1. elementary step NH<sub>3</sub>* → NH<sub>2</sub>* + H* on EtCp-covered Ru(0001) (1.3 EtCp nm⁻²), simulation cell of 1.59 nm² in the surface plane: r2SCAN+rVV10//rev-vdW-DF2 (remark: the same calculation in rev-vdW-DF2 missed its lab check on clean surfaces' barriers; any barrier to entering the layer is left out) saddle-point energy with respect to the gaseous reactant 0.21 eV
2. reaction Mo(PhEt)2* → Mo(cyclo[C(CHCH3)CHCHCHCHCH])(PhEt)* + H* on Mo(110) precovered with 4.6 NH per nm², 1.75 nm² cell, PhEt: ethylbenzene: rev-vdW-DF2 (remark: this method missed its lab check on clean surfaces' barriers; any barrier to entering the layer is left out) saddle-point energy with respect to the gaseous reactant -0.99 eV